Simulation summary

We ran r2SCANh on monoclinic Nb3BiO9 in P2_1/m and found that its magnetic moment per atom is 0.00 μB/atom.
We ran r2SCAN meta-GGA on orthorhombic PdIr2 in Immm and found that its volumetric mass density is 18.93 g/cm³, its ΔE vs. competing phases is 120 meV per atom, its cohesive energy is 6.00 eV atom⁻¹ and its electronic DOS g(EF) is 1.13 per eV per atom.